DFT results

crystal & symmetry & system & functional & remark & result \\
\hline
SiO$_{2}$ (amorphous, 4.1 surface OH per nm²) & - & N atom (in a molecule with no bond to the surface; bonded to H and 2 C; accepting an H bond from O) of intact adsorbed HNEt2, θ = 0.69 nm⁻² & HSE06 ΔSCF on r²SCAN+rVV10 geometries & not checked against measurements; one small patch, and a learned potential made the glass; the surface is metastable, as it has a lower form; at best metastable, as a reacted form is lower & core-level N 1s binding-energy shift (relative to N bonded to H and 2 C in gaseous HNEt2) 0.65 eV \\
rhombohedral LaAlO$_{3}$ & R-3c & (Ca$_{\mathrm{La}}$–N$_{\mathrm{O}}$) defect complex, charge +2, atom: N with 2 O at 1.51 Å, 1 Al at 1.84 Å, 1 Ca at 2.29 Å and 3 La at 3.17 to 3.24 Å, part of the defect & HSE06 ΔSCF on r²SCAN geometries & such values missed their lab check & core-level N 1s binding-energy shift (relative to N on O's site at charge -1) 6.72 eV \\